Simulation summary

compound & space group & method & calculated band gap [eV] \\
\hline
barium fluorosilicate & R$\bar{3}$m & r2SCAN0 & 11.67 \\